Q: What does HSE06 ΔSCF on r²SCAN+rVV10 geometries give for a surface Hf atom (bonded to 5 O, and to F of the adsorbate; 0.8 Å below the adsorbate-free surface's top heavy atom) beside reacted F2 (split into 2 × F (on Hf)) on bare monoclinic HfO2(001) (coverage 0.95 per nm²) (remark: its lab check passed, but had no case like this; the surface is metastable, as it has a lower form; other products may be lower; less sure for a transition metal in a compound)?
A: The Hf 4f7/2 core-level shift with respect to the substrate line is -0.02 eV.